Calculated properties

MgZn2As2P4 (space group P-42m) was studied in DFT (PBE) (remark: doubtful: the cell and its end members may not have kept one structure), where its enthalpy of mixing ΔH_mix from the P-43m end members Mg3As2P4 and Zn3As2P4 equals 1.595 meV/atom.